{"formula": "MoNbSe6W", "sg": "Cm", "xc": "HSE06+D3(BJ)", "DOS within ~0.2 eV of E_F [states/eV per atom]": 0.321}
{"formula": "Ag2LaZn2", "case": "(100)-oriented film, about 8 Å thick (on the ordered crystal's own axes), with Cu for the outermost Ag", "xc": "r2SCAN", "remark": "doubtful", "DOS within ~0.2 eV of E_F [states/eV per atom]": 0.539}
{"formula": "CoPd2", "sg": "I4/mmm", "xc": "PBEsol", "DOS within ~0.2 eV of E_F [states/eV per atom]": 0.949, "avg. Fermi velocity v_F [10⁵ m/s]": 3.820, "DOS spin polarization near E_F [%]": -66.58, "VRH shear modulus G [GPa]": 90.91, "polycrystalline Young's modulus (Hill) [GPa]": 238.1, "elastic tensor component C11 [GPa]": 357.7}
{"formula": "Ag7Ga2Zn2(010) slab", "sg": "Imm2", "case": "17.6 Å film", "xc": "PBEsol", "DOS within ~0.2 eV of E_F [states/eV per atom]": 0.288}
{"formula": "CoPt5(110) slab", "sg": "P4/mmm", "case": "7.7 Å film", "xc": "LDA", "DOS within ~0.2 eV of E_F [states/eV per atom]": 1.436, "DOS spin polarization near E_F [%]": -10.31, "highest spin magnetic moment among all atomic sites [Bohr magnetons]": 1.957}
{"formula": "Pt5Sn", "sg": "C2/m", "case": "(100) surface, 12.5 Å film", "xc": "PBEsol", "DOS within ~0.2 eV of E_F [states/eV per atom]": 0.944}
{"formula": "Al3CuSi2Y3(10-10) slab", "sg": "P-62m", "case": "5.9 Å film", "xc": "r2SCAN+SOC", "DOS within ~0.2 eV of E_F [states/eV per atom]": 0.263}
{"formula": "NbPdSi(010) slab", "sg": "Pnma", "case": "5.6 Å film", "xc": "PBEsol", "DOS within ~0.2 eV of E_F [states/eV per atom]": 0.781}
{"formula": "Cu4Ni3(001) slab", "sg": "C2/m", "case": "5.2 Å film", "xc": "r2SCAN", "DOS within ~0.2 eV of E_F [states/eV per atom]": 0.701, "DOS spin polarization near E_F [%]": -52.34, "highest spin magnetic moment among all atomic sites [Bohr magnetons]": 0.733}
{"formula": "FeLaSi3", "sg": "I4mm", "xc": "PBEsol", "DOS within ~0.2 eV of E_F [states/eV per atom]": 0.442, "VRH shear modulus G [GPa]": 75.36, "polycrystalline Young's modulus (Hill) [GPa]": 187.7, "elastic tensor component C11 [GPa]": 219.9, "elastic tensor component C12 [GPa]": 62.62, "elastic tensor component C13 [GPa]": 80.80}
{"formula": "AgCo4Se8(001) slab", "sg": "F-43m", "case": "5.0 Å film", "xc": "PBEsol", "DOS within ~0.2 eV of E_F [states/eV per atom]": 0.944}
{"formula": "CaCs4F5", "sg": "I4/m", "xc": "LDA", "DOS within ~0.2 eV of E_F [states/eV per atom]": 0.140}
{"formula": "Ca3Ga4Si2", "case": "(110)-oriented film, about 8 Å thick (on the ordered crystal's own axes), with Sr for the outermost Ca", "xc": "PBEsol", "DOS within ~0.2 eV of E_F [states/eV per atom]": 0.542}
{"formula": "Fe4NiPd2Pt2", "case": "(100)-oriented film, about 11 Å thick (on the ordered crystal's own axes)", "xc": "PBEsol", "DOS within ~0.2 eV of E_F [states/eV per atom]": 0.842, "DOS spin polarization near E_F [%]": -59.42, "highest spin magnetic moment among all atomic sites [Bohr magnetons]": 3.044}
{"formula": "Pd8Pt2Sn(001) slab", "sg": "C2/m", "case": "5.9 Å film", "xc": "optB88-vdW", "DOS within ~0.2 eV of E_F [states/eV per atom]": 1.440}
{"formula": "AuHf2Pt", "sg": "P2_1/m", "xc": "LDA", "DOS within ~0.2 eV of E_F [states/eV per atom]": 0.647}